monoclinic (P21/c) Hf0.5Zr0.5O2 with Ho on 18.8% of the cation sites and compensating vacancies on 4.69% of the O sites (stress-free, one quasi-random Hf13Zr13Ho6O61 cell) was studied in HSE06 hybrid DFT (remark: not checked against measurements), where its shortest axis of the pseudocubic unit cell equals 5.207 Å, its intermediate edge length of the pseudocubic cell equals 5.218 Å and its longest pseudocubic lattice parameter equals 5.349 Å.